DFT results

PBE gives BaFeNiAl9 (P-6m2) (remark: doubtful: it includes the strain energy of another functional's geometry) an alloy formation enthalpy from the P6/mmm parent compounds BaFe2Al9 and BaNi2Al9 of -27.61 meV per atom.